Relaxed structures from a DFT study of these cases:
- MoF6 adsorbed on a full inhibitor layer of pyridine (bound by pyridine → C5H4N* + ½ H2; 4.6 per nm²) on bare Mo(110)
- the reaction MoF6 → MoF4* + F* + F* at a full inhibitor layer of pyridine (bound by pyridine → C5H4N* + ½ H2; 4.6 per nm²) on bare Mo(110)
- the reaction MoF6 → MoF5* + F* at a full inhibitor layer of pyridine (bound by pyridine → C5H4N* + ½ H2; 4.6 per nm²) on bare Mo(110)
- the reaction [C5H4N]* + MoF6 → F* + [C5H4N]MoF5* at a full inhibitor layer of pyridine (bound by pyridine → C5H4N* + ½ H2; 4.6 per nm²) on bare Mo(110)
- MoF6 adsorbed on a full inhibitor layer of pyridine (bound by pyridine → C5H4N* + ½ H2; 4.6 per nm²), less one molecule per cell, on bare Mo(110)
- the reaction MoF6 → MoF4* + F* + F* at a full inhibitor layer of pyridine (bound by pyridine → C5H4N* + ½ H2; 4.6 per nm²), less one molecule per cell, on bare Mo(110)

They can include metastable forms and reference structures, such as a clean host or a free molecule. Learned potentials proposed many of the starting structures, and made any amorphous part.

A slab (C35H28Mo88N7), relaxed in r2SCAN+rVV10 with the first 44 atoms held:
158
Lattice="12.9631 0 0 -6.1003 11.8623 0 0 0 25" pbc="T T F"
Mo 6.482 0 6
Mo 9.15 0.539 6
Mo 11.819 1.078 6
Mo 1.525 1.618 6
Mo 4.194 2.157 6
Mo 6.863 2.696 6
Mo 9.532 3.235 6
Mo -0.762 3.774 6
Mo 1.906 4.314 6
Mo 4.575 4.853 6
Mo 7.244 5.392 6
Mo -3.05 5.931 6
Mo -0.381 6.47 6
Mo 2.288 7.01 6
Mo 4.957 7.549 6
Mo 7.625 8.088 6
Mo -2.669 8.627 6
Mo 0 9.166 6
Mo 2.669 9.706 6
Mo 5.338 10.245 6
Mo -4.957 10.784 6
Mo -2.288 11.323 6
Mo 0 0 8.223
Mo 2.669 0.539 8.223
Mo 5.338 1.078 8.223
Mo 8.007 1.618 8.223
Mo 10.676 2.157 8.223
Mo 0.381 2.696 8.223
Mo 3.05 3.235 8.223
Mo 5.719 3.774 8.223
Mo 8.388 4.314 8.223
Mo -1.906 4.853 8.223
Mo 0.763 5.392 8.223
Mo 3.431 5.931 8.223
Mo 6.1 6.47 8.223
Mo 8.769 7.01 8.223
Mo -1.525 7.549 8.223
Mo 1.144 8.088 8.223
Mo 3.813 8.627 8.223
Mo 6.482 9.166 8.223
Mo -3.813 9.706 8.223
Mo -1.144 10.245 8.223
Mo 1.525 10.784 8.223
Mo 4.194 11.323 8.223
Mo 6.463 0.008 10.428
Mo 1.548 1.612 10.442
Mo 6.884 2.68 10.442
Mo -0.756 3.789 10.421
Mo 7.263 5.362 10.444
Mo 2.675 9.673 10.417
Mo 5.301 10.251 10.435
Mo 9.138 0.531 10.47
Mo 11.831 1.08 10.475
Mo 4.176 2.172 10.453
Mo 9.557 3.234 10.465
Mo 1.914 4.326 10.516
Mo 4.597 4.833 10.479
Mo 9.889 5.955 10.45
Mo -0.386 6.476 10.484
Mo 2.282 7.019 10.457
Mo 4.959 7.514 10.468
Mo 7.606 8.101 10.45
Mo -2.649 8.634 10.466
Mo 0.014 9.18 10.489
Mo -4.973 10.772 10.474
Mo -2.279 11.304 10.451
Mo 5.407 1.054 12.549
Mo 2.62 0.538 12.585
Mo 8.03 1.671 12.621
Mo 10.677 2.137 12.619
Mo 8.423 4.28 12.59
Mo 8.754 7.023 12.584
Mo -1.529 7.557 12.631
Mo 1.088 8.108 12.645
Mo 3.899 8.651 12.631
Mo 1.579 10.78 12.634
Mo 4.186 11.336 12.611
Mo 6.86 11.84 12.596
Mo 0.318 2.687 12.663
Mo 3.156 3.136 12.701
Mo 5.744 3.745 12.657
Mo -1.839 4.842 12.653
Mo 0.739 5.393 12.654
Mo 6.148 6.484 12.65
Mo 6.499 9.192 12.686
Mo -3.739 9.751 12.708
Mo -1.238 10.27 12.701
Mo 3.284 6.035 12.79
C 4.246 4.482 14.126
C 6.882 0.217 14.154
C 1.126 1.297 14.218
C -2.704 6.314 14.219
C 3.104 10.03 14.222
C -1.245 3.259 14.27
N -0.29 4.324 14.337
N 9.125 5.451 14.273
N 1.868 9.304 14.321
N 2.368 1.963 14.397
N 5.582 4.982 14.361
N -0.528 11.567 14.379
C 5.679 6.335 14.748
C 4.39 7.061 14.71
C 7.255 9.351 14.724
N -4.338 9.415 14.751
C 3.146 5.007 14.871
H 8.487 1.396 15.019
H 4.447 8.106 14.999
C 3.189 6.387 15.106
H 12.532 0.205 15.236
C 7.467 1.036 15.17
H 2.335 4.388 15.231
C 0.528 0.699 15.363
H 7.698 4.476 15.429
H -1.311 7.393 15.449
C 3.61 10.614 15.425
H 4.548 11.159 15.358
H 10.5 1.951 15.471
C 11.224 2.759 15.513
C 8.561 5.132 15.486
H 6.423 6.584 15.501
C -2.2 6.771 15.469
H 0.316 8.668 15.542
C 0.072 4.809 15.577
H 0.715 5.679 15.553
H 2.393 6.925 15.61
C 1.256 9.207 15.554
C -1.114 11.796 15.592
C 2.896 2.05 15.66
H 3.827 2.595 15.725
H -2.097 11.364 15.72
H -2.567 9.424 15.791
C -3.645 9.409 15.895
H 5.528 9.251 16.015
C 6.606 9.288 15.972
C 6.831 1.271 16.364
C 5.58 0.666 16.588
C 1.089 0.789 16.608
C 2.988 10.47 16.633
C -1.312 3.227 16.722
C -0.373 4.284 16.748
C 9.049 5.601 16.67
C -2.783 6.445 16.662
C 1.778 9.732 16.695
C 2.287 1.515 16.76
H 7.3 1.88 17.128
C -4.259 9.354 17.133
C 7.315 9.284 17.164
H 0.603 0.336 17.462
H 5.057 0.79 17.527
H 3.413 10.908 17.529
H 11.264 2.809 17.644
H 8.565 5.312 17.594
H -2.374 6.823 17.592
H 1.251 9.595 17.631
H 2.744 1.649 17.732
H -0.029 4.711 17.681
H -3.661 9.348 18.035
H 6.786 9.23 18.11

A slab (C35F6H28Mo89N7), relaxed in r2SCAN+rVV10 with the first 44 atoms held:
165
Lattice="12.9631 0 0 -6.1003 11.8623 0 0 0 27.5" pbc="T T F"
Mo 6.482 0 6
Mo 9.15 0.539 6
Mo 11.819 1.078 6
Mo 1.525 1.618 6
Mo 4.194 2.157 6
Mo 6.863 2.696 6
Mo 9.532 3.235 6
Mo -0.762 3.774 6
Mo 1.906 4.314 6
Mo 4.575 4.853 6
Mo 7.244 5.392 6
Mo -3.05 5.931 6
Mo -0.381 6.47 6
Mo 2.288 7.01 6
Mo 4.957 7.549 6
Mo 7.625 8.088 6
Mo -2.669 8.627 6
Mo 0 9.166 6
Mo 2.669 9.706 6
Mo 5.338 10.245 6
Mo -4.957 10.784 6
Mo -2.288 11.323 6
Mo 0 0 8.223
Mo 2.669 0.539 8.223
Mo 5.338 1.078 8.223
Mo 8.007 1.618 8.223
Mo 10.676 2.157 8.223
Mo 0.381 2.696 8.223
Mo 3.05 3.235 8.223
Mo 5.719 3.774 8.223
Mo 8.388 4.314 8.223
Mo -1.906 4.853 8.223
Mo 0.763 5.392 8.223
Mo 3.431 5.931 8.223
Mo 6.1 6.47 8.223
Mo 8.769 7.01 8.223
Mo -1.525 7.549 8.223
Mo 1.144 8.088 8.223
Mo 3.813 8.627 8.223
Mo 6.482 9.166 8.223
Mo -3.813 9.706 8.223
Mo -1.144 10.245 8.223
Mo 1.525 10.784 8.223
Mo 4.194 11.323 8.223
Mo 6.464 0.015 10.415
Mo 1.538 1.608 10.435
Mo -0.767 3.792 10.422
Mo 7.624 8.106 10.438
Mo 2.674 9.704 10.448
Mo 5.303 10.258 10.441
Mo -2.288 11.29 10.424
Mo 9.141 0.548 10.478
Mo 11.83 1.082 10.482
Mo 4.188 2.173 10.459
Mo 6.885 2.712 10.457
Mo 9.543 3.251 10.5
Mo 1.907 4.307 10.512
Mo 4.585 4.839 10.48
Mo 7.246 5.395 10.463
Mo 9.889 5.953 10.455
Mo -0.377 6.466 10.476
Mo 2.291 7.011 10.463
Mo 4.956 7.536 10.465
Mo -2.65 8.628 10.452
Mo 0.024 9.178 10.469
Mo -4.973 10.768 10.468
Mo 5.374 1.079 12.523
Mo 2.615 0.503 12.559
Mo 7.925 1.595 12.631
Mo 0.781 5.383 12.647
Mo 6.152 6.539 12.593
Mo 8.785 7.024 12.564
Mo -1.49 7.568 12.605
Mo 1.144 8.091 12.605
Mo 3.891 8.629 12.64
Mo 6.504 9.182 12.649
Mo -1.174 10.274 12.603
Mo 4.182 11.314 12.613
Mo 6.852 11.83 12.61
Mo 10.702 2.153 12.672
Mo 0.301 2.658 12.688
Mo 3.162 3.072 12.71
Mo 5.727 3.844 12.7
Mo 8.445 4.342 12.66
Mo -1.795 4.867 12.675
Mo 3.396 5.964 12.745
Mo -3.75 9.763 12.725
Mo 1.536 10.82 12.651
F 8.951 2.687 14.119
C 1.155 1.351 14.243
C 4.245 4.337 14.172
C -2.58 6.51 14.205
C 3.136 10.192 14.237
C 6.809 0.612 14.302
C -1.208 3.261 14.31
N -0.272 4.345 14.339
N 9.372 5.523 14.285
N 2.083 9.227 14.287
N -0.155 11.352 14.261
N 2.486 1.804 14.361
C 3.033 4.865 14.739
C 4.347 6.891 14.69
C 7.204 9.438 14.678
N 5.509 4.73 14.819
N -4.402 9.536 14.808
H 6.568 6.613 14.919
C 5.582 6.123 15.019
C 3.112 6.238 15.012
H 4.387 7.937 14.989
H 2.228 4.246 15.113
H 12.504 0.417 15.332
H -1.217 9.924 15.292
C 0.573 0.744 15.39
C -2.069 7.012 15.434
H -1.298 7.776 15.374
C -0.669 10.847 15.426
H 4.348 11.507 15.43
C 3.17 1.644 15.536
H 4.181 2.028 15.541
H 8.133 4.39 15.515
C 8.93 5.118 15.52
H 0.718 5.74 15.522
H 2.324 6.78 15.51
H 0.757 8.172 15.492
C 1.574 8.884 15.524
C 3.564 10.756 15.474
C 7.001 1.205 15.581
H 10.571 1.974 15.572
H 7.627 2.08 15.649
C 11.312 2.764 15.574
C 0.111 4.846 15.567
H 5.369 9.274 15.784
C 6.443 9.32 15.851
C -3.829 9.51 16.016
H -2.759 9.622 16.049
C 1.261 0.639 16.572
C 2.585 1.108 16.647
C -2.503 6.562 16.647
C -0.507 11.446 16.638
C 6.386 0.742 16.716
C 9.451 5.582 16.688
C 2.043 9.381 16.699
C 3.057 10.366 16.681
C -1.168 3.226 16.762
C -0.25 4.298 16.754
F 6.873 3.739 16.984
F 4.136 3.814 17.004
Mo 5.535 5.092 16.979
C 7.036 9.229 17.098
C -4.547 9.338 17.186
F 6.92 6.349 17.34
H 0.78 0.213 17.444
F 4.219 6.398 17.372
H -0.976 11.014 17.514
H 3.148 1.076 17.57
H 6.512 1.277 17.649
H 9.039 5.219 17.618
H -2.09 6.964 17.566
H 1.616 9.033 17.63
H 3.424 10.794 17.605
H 11.458 2.797 17.698
H 0.138 4.724 17.671
H 6.431 9.064 17.982
H -4.026 9.282 18.133
F 5.585 4.869 18.862

A slab (C35F6H28Mo89N7, net moment 1 μB), relaxed in r2SCAN+rVV10 with the first 44 atoms held:
165
Lattice="12.9631 0 0 -6.1003 11.8623 0 0 0 27.5" pbc="T T F"
Mo 6.482 0 6
Mo 9.15 0.539 6
Mo 11.819 1.078 6
Mo 1.525 1.618 6
Mo 4.194 2.157 6
Mo 6.863 2.696 6
Mo 9.532 3.235 6
Mo -0.762 3.774 6
Mo 1.906 4.314 6
Mo 4.575 4.853 6
Mo 7.244 5.392 6
Mo -3.05 5.931 6
Mo -0.381 6.47 6
Mo 2.288 7.01 6
Mo 4.957 7.549 6
Mo 7.625 8.088 6
Mo -2.669 8.627 6
Mo 0 9.166 6
Mo 2.669 9.706 6
Mo 5.338 10.245 6
Mo -4.957 10.784 6
Mo -2.288 11.323 6
Mo 0 0 8.223
Mo 2.669 0.539 8.223
Mo 5.338 1.078 8.223
Mo 8.007 1.618 8.223
Mo 10.676 2.157 8.223
Mo 0.381 2.696 8.223
Mo 3.05 3.235 8.223
Mo 5.719 3.774 8.223
Mo 8.388 4.314 8.223
Mo -1.906 4.853 8.223
Mo 0.763 5.392 8.223
Mo 3.431 5.931 8.223
Mo 6.1 6.47 8.223
Mo 8.769 7.01 8.223
Mo -1.525 7.549 8.223
Mo 1.144 8.088 8.223
Mo 3.813 8.627 8.223
Mo 6.482 9.166 8.223
Mo -3.813 9.706 8.223
Mo -1.144 10.245 8.223
Mo 1.525 10.784 8.223
Mo 4.194 11.323 8.223
Mo 6.465 0.014 10.414
Mo 1.539 1.608 10.435
Mo -0.766 3.792 10.423
Mo 7.622 8.104 10.442
Mo 2.676 9.703 10.448
Mo 5.304 10.258 10.442
Mo -2.287 11.289 10.424
Mo 9.144 0.546 10.48
Mo 11.832 1.084 10.481
Mo 4.187 2.173 10.457
Mo 6.887 2.707 10.451
Mo 9.545 3.251 10.5
Mo 1.907 4.307 10.511
Mo 4.587 4.84 10.476
Mo 7.246 5.394 10.464
Mo 9.889 5.954 10.456
Mo -0.378 6.467 10.474
Mo 2.289 7.013 10.46
Mo 4.956 7.537 10.464
Mo -2.651 8.629 10.452
Mo 0.024 9.178 10.471
Mo -4.973 10.767 10.468
Mo 5.374 1.082 12.519
Mo 2.617 0.507 12.557
Mo 7.931 1.594 12.626
Mo 0.781 5.389 12.643
Mo 6.14 6.54 12.622
Mo 8.784 7.024 12.565
Mo -1.493 7.568 12.607
Mo 1.141 8.089 12.604
Mo 3.868 8.642 12.636
Mo 6.502 9.179 12.644
Mo -1.175 10.27 12.605
Mo 4.186 11.32 12.614
Mo 6.851 11.834 12.61
Mo 10.702 2.157 12.68
Mo 0.303 2.66 12.689
Mo 3.166 3.075 12.722
Mo 5.734 3.836 12.694
Mo 8.447 4.343 12.654
Mo -1.793 4.868 12.673
Mo 3.401 5.964 12.724
Mo -3.75 9.763 12.724
Mo 1.535 10.821 12.659
F 8.964 2.677 14.115
C 1.151 1.352 14.243
C 4.278 4.314 14.182
C -2.578 6.503 14.209
C 3.132 10.204 14.241
C 6.796 0.624 14.296
C -1.199 3.276 14.314
N -0.253 4.351 14.337
N 9.363 5.527 14.28
N 2.097 9.22 14.287
N -0.141 11.344 14.261
N 2.481 1.805 14.365
C 3.076 4.875 14.734
C 4.435 6.87 14.679
C 7.201 9.444 14.675
N 5.552 4.679 14.779
N -4.404 9.53 14.8
C 5.647 6.075 14.989
C 3.181 6.249 14.99
H 6.643 6.544 14.962
H 4.497 7.913 14.981
H 2.267 4.271 15.124
H 12.495 0.42 15.327
H -1.165 9.896 15.308
C 0.564 0.745 15.388
C -2.069 6.994 15.442
H -1.286 7.746 15.392
C -0.643 10.836 15.431
H 4.313 11.543 15.44
C 3.162 1.645 15.541
H 8.105 4.399 15.501
C 8.906 5.122 15.51
H 0.764 5.736 15.511
H 2.411 6.813 15.49
H 0.789 8.136 15.488
C 1.593 8.862 15.523
C 3.547 10.773 15.48
C 6.965 1.241 15.565
H 4.17 2.032 15.552
H 10.567 2.01 15.587
H 7.56 2.137 15.629
C 11.319 2.791 15.581
C 0.143 4.853 15.561
H 5.368 9.305 15.789
C 6.443 9.336 15.85
C -3.825 9.505 16.006
H -2.754 9.612 16.03
C 1.25 0.639 16.572
C -0.501 11.454 16.637
C 6.358 0.774 16.704
C 2.573 1.109 16.651
C 9.421 5.58 16.683
C -2.522 6.549 16.652
C 2.05 9.366 16.699
C 3.045 10.371 16.685
C -1.156 3.254 16.767
C -0.225 4.316 16.752
F 4.245 3.718 17.02
F 6.955 3.735 17.045
Mo 5.58 5.077 17.032
C 7.042 9.236 17.094
C -4.54 9.335 17.177
F 4.224 6.388 17.344
H 0.766 0.215 17.443
F 6.912 6.403 17.392
H -0.96 11.02 17.516
H 3.133 1.08 17.575
H 6.461 1.331 17.628
H 8.996 5.22 17.608
H -2.112 6.945 17.574
H 1.63 9.006 17.629
H 3.4 10.806 17.611
H 11.464 2.836 17.705
H 0.169 4.742 17.666
H 6.44 9.071 17.979
H -4.017 9.272 18.122
F 5.573 4.887 18.923

A slab (C30F6H24Mo89N6), relaxed in r2SCAN+rVV10 with the first 44 atoms held:
155
Lattice="12.9631 0 0 -6.1003 11.8623 0 0 0 27.5" pbc="T T F"
Mo 6.482 0 6
Mo 9.15 0.539 6
Mo 11.819 1.078 6
Mo 1.525 1.618 6
Mo 4.194 2.157 6
Mo 6.863 2.696 6
Mo 9.532 3.235 6
Mo -0.762 3.774 6
Mo 1.906 4.314 6
Mo 4.575 4.853 6
Mo 7.244 5.392 6
Mo -3.05 5.931 6
Mo -0.381 6.47 6
Mo 2.288 7.01 6
Mo 4.957 7.549 6
Mo 7.625 8.088 6
Mo -2.669 8.627 6
Mo 0 9.166 6
Mo 2.669 9.706 6
Mo 5.338 10.245 6
Mo -4.957 10.784 6
Mo -2.288 11.323 6
Mo 0 0 8.223
Mo 2.669 0.539 8.223
Mo 5.338 1.078 8.223
Mo 8.007 1.618 8.223
Mo 10.676 2.157 8.223
Mo 0.381 2.696 8.223
Mo 3.05 3.235 8.223
Mo 5.719 3.774 8.223
Mo 8.388 4.314 8.223
Mo -1.906 4.853 8.223
Mo 0.763 5.392 8.223
Mo 3.431 5.931 8.223
Mo 6.1 6.47 8.223
Mo 8.769 7.01 8.223
Mo -1.525 7.549 8.223
Mo 1.144 8.088 8.223
Mo 3.813 8.627 8.223
Mo 6.482 9.166 8.223
Mo -3.813 9.706 8.223
Mo -1.144 10.245 8.223
Mo 1.525 10.784 8.223
Mo 4.194 11.323 8.223
Mo 9.137 0.532 10.421
Mo 11.794 1.081 10.44
Mo -0.74 3.746 10.416
Mo 4.577 4.868 10.446
Mo 2.283 7.015 10.41
Mo -2.64 8.623 10.439
Mo -2.29 11.336 10.44
Mo 1.541 1.588 10.461
Mo 4.207 2.18 10.49
Mo 6.884 2.687 10.454
Mo 9.55 3.249 10.484
Mo 1.912 4.309 10.46
Mo 7.232 5.389 10.504
Mo 9.894 5.933 10.468
Mo -0.392 6.451 10.491
Mo 4.962 7.563 10.494
Mo 7.624 8.098 10.451
Mo 0.009 9.148 10.451
Mo 2.673 9.711 10.458
Mo 5.334 10.253 10.473
Mo -4.982 10.773 10.453
Mo 0.36 11.855 10.471
Mo 2.657 0.561 12.541
Mo 8.039 1.614 12.56
Mo 10.693 2.184 12.617
Mo 0.372 2.678 12.584
Mo 3.057 3.24 12.6
Mo 0.784 5.382 12.57
Mo 3.406 5.923 12.591
Mo 6.076 6.523 12.633
Mo 8.811 6.985 12.628
Mo 1.187 8.117 12.606
Mo 3.782 8.641 12.606
Mo -3.803 9.675 12.563
Mo 4.189 11.372 12.576
Mo 5.349 1.082 12.7
Mo 5.707 3.709 12.727
Mo 8.309 4.291 12.727
Mo -1.893 4.855 12.726
Mo -1.558 7.562 12.66
Mo -1.169 10.26 12.654
Mo 1.472 10.71 12.687
Mo 6.844 11.832 12.672
Mo 6.575 9.154 12.798
C -1.147 3.238 14.242
N -0.146 4.261 14.234
C 4.239 4.495 14.229
C 7.514 2.927 14.347
N 4.878 5.77 14.319
F -0.06 7.758 14.296
N 4.573 9.75 14.296
C 5.481 10.831 14.303
N -4.642 11.317 14.255
N 6.286 2.217 14.392
N 8.809 5.651 14.392
C -2.777 5.967 14.378
C -4.959 9.925 14.384
F -1.197 11.41 14.428
F 1.796 11.086 14.721
Mo 0.146 9.832 15.066
H 2.157 1.19 15.167
C 2.036 0.12 15.314
H 3.161 3.012 15.373
C 3.643 3.983 15.423
C 0.413 4.673 15.434
H 1.131 5.483 15.355
H 3.202 8.596 15.358
H 10.725 1.906 15.533
C 11.475 2.689 15.516
H 7.032 5.493 15.45
C 8.066 5.787 15.538
C 4.887 6.429 15.529
H 5.42 7.372 15.524
C 3.942 9.378 15.46
H 12.548 0.384 15.609
H 4.805 1.361 15.575
C 5.763 1.856 15.606
C 8.222 3.027 15.575
H 9.195 3.494 15.554
C -2.225 6.419 15.613
C -4.692 9.326 15.626
C 5.747 11.426 15.569
H -1.182 6.682 15.656
H 8.007 8.283 15.741
F -1.461 9.15 15.813
F 1.269 8.667 16.069
F 0.13 11.048 16.533
C -3.74 11.354 16.486
C 0.081 4.119 16.628
C 3.668 4.669 16.606
C -0.894 3.092 16.676
C 4.314 5.925 16.658
C 8.614 6.183 16.72
C -4.081 10.004 16.659
C 4.189 9.969 16.661
C 5.132 11.013 16.719
C 6.435 2.009 16.783
C 7.719 2.567 16.765
C -2.976 6.508 16.756
H 2.85 0.053 17.272
H 3.201 4.253 17.49
H 0.557 4.489 17.527
H 3.626 9.647 17.526
H -1.168 2.637 17.621
H 7.988 6.24 17.602
H 4.363 6.499 17.574
H -3.84 9.492 17.582
H 5.988 1.631 17.691
H 8.306 2.647 17.673
H -2.508 6.837 17.677
H 5.351 11.509 17.658

A slab (C30F6H24Mo89N6), relaxed in r2SCAN+rVV10 with the first 44 atoms held:
155
Lattice="12.9631 0 0 -6.1003 11.8623 0 0 0 27.5" pbc="T T F"
Mo 6.482 0 6
Mo 9.15 0.539 6
Mo 11.819 1.078 6
Mo 1.525 1.618 6
Mo 4.194 2.157 6
Mo 6.863 2.696 6
Mo 9.532 3.235 6
Mo -0.762 3.774 6
Mo 1.906 4.314 6
Mo 4.575 4.853 6
Mo 7.244 5.392 6
Mo -3.05 5.931 6
Mo -0.381 6.47 6
Mo 2.288 7.01 6
Mo 4.957 7.549 6
Mo 7.625 8.088 6
Mo -2.669 8.627 6
Mo 0 9.166 6
Mo 2.669 9.706 6
Mo 5.338 10.245 6
Mo -4.957 10.784 6
Mo -2.288 11.323 6
Mo 0 0 8.223
Mo 2.669 0.539 8.223
Mo 5.338 1.078 8.223
Mo 8.007 1.618 8.223
Mo 10.676 2.157 8.223
Mo 0.381 2.696 8.223
Mo 3.05 3.235 8.223
Mo 5.719 3.774 8.223
Mo 8.388 4.314 8.223
Mo -1.906 4.853 8.223
Mo 0.763 5.392 8.223
Mo 3.431 5.931 8.223
Mo 6.1 6.47 8.223
Mo 8.769 7.01 8.223
Mo -1.525 7.549 8.223
Mo 1.144 8.088 8.223
Mo 3.813 8.627 8.223
Mo 6.482 9.166 8.223
Mo -3.813 9.706 8.223
Mo -1.144 10.245 8.223
Mo 1.525 10.784 8.223
Mo 4.194 11.323 8.223
Mo 9.139 0.529 10.424
Mo 6.892 2.694 10.441
Mo -0.737 3.742 10.42
Mo 4.575 4.876 10.445
Mo 9.893 5.927 10.45
Mo 2.272 7.021 10.422
Mo 7.619 8.095 10.429
Mo -2.642 8.613 10.438
Mo 11.811 1.075 10.466
Mo 1.545 1.589 10.46
Mo 4.213 2.171 10.471
Mo 9.554 3.25 10.491
Mo 1.916 4.313 10.452
Mo 7.235 5.384 10.499
Mo -0.383 6.458 10.483
Mo 4.95 7.555 10.471
Mo 0.005 9.177 10.477
Mo 2.662 9.706 10.476
Mo 5.343 10.257 10.454
Mo -4.956 10.783 10.491
Mo -2.287 11.301 10.457
Mo 0.37 11.854 10.464
Mo 2.72 0.618 12.611
Mo 5.319 1.076 12.601
Mo 8.041 1.619 12.576
Mo 10.69 2.18 12.626
Mo 0.381 2.709 12.556
Mo 3.061 3.259 12.6
Mo 0.763 5.419 12.6
Mo 3.421 5.914 12.592
Mo 6.059 6.521 12.64
Mo 8.769 7.028 12.595
Mo -1.575 7.575 12.582
Mo 1.149 8.053 12.648
Mo 3.812 8.663 12.59
Mo 6.472 9.153 12.641
Mo -3.861 9.698 12.64
Mo 4.222 11.368 12.581
Mo 5.734 3.727 12.697
Mo 8.31 4.309 12.747
Mo -1.892 4.868 12.686
Mo -1.115 10.248 12.679
Mo 1.534 10.785 12.666
Mo 6.883 11.807 12.743
C -1.174 3.266 14.234
N -0.149 4.262 14.248
C 4.276 4.469 14.23
N 6.324 2.124 14.281
C 7.455 2.988 14.345
N 4.876 5.761 14.334
C -2.736 6.081 14.264
N 4.698 9.757 14.284
C 5.642 10.816 14.341
N 1.579 0.154 14.408
N 8.865 5.703 14.355
C -3.896 10.775 14.471
F 0.841 8.116 14.796
F -0.853 10.083 14.809
F 1.585 10.598 14.829
H 4.908 0.972 15.299
H 1.198 1.998 15.303
H 3.338 8.547 15.3
C 5.774 1.616 15.437
H 3.301 2.915 15.37
C 3.715 3.916 15.422
H 1.131 5.453 15.397
C -2.164 6.704 15.413
H -1.108 6.95 15.405
C 4.079 9.327 15.436
C 1.657 1.028 15.464
H 10.6 1.987 15.499
C 11.368 2.756 15.501
C 0.367 4.683 15.463
H 7.108 5.68 15.452
C 8.134 6.015 15.472
C 8.029 3.145 15.643
C 4.893 6.393 15.555
H 5.425 7.336 15.569
C 5.842 11.385 15.631
H 12.567 0.395 15.711
H 8.954 3.698 15.717
C -3.392 10.367 15.735
H -2.973 9.374 15.827
Mo 0.492 9.531 16.163
C -2.904 6.933 16.549
C 3.719 4.592 16.612
C 8.689 6.605 16.57
C 2.22 0.673 16.657
C 6.28 1.877 16.672
C -1.065 3.192 16.681
C -0.056 4.188 16.655
C 4.335 5.862 16.68
C 4.361 9.828 16.67
C 7.462 2.632 16.776
C 5.263 10.9 16.768
C -3.381 11.222 16.808
F 1.836 8.657 17.15
F 0.171 11.048 17.203
F -0.743 8.618 17.284
H 8.074 6.793 17.441
H -2.43 7.379 17.411
H 2.247 1.388 17.471
H 5.804 1.442 17.538
H 3.279 4.146 17.497
H 3.842 9.43 17.529
H -1.408 2.782 17.624
H 0.382 4.574 17.567
H 4.379 6.422 17.605
H 7.928 2.794 17.741
H 5.47 11.364 17.726
H -2.96 10.899 17.753
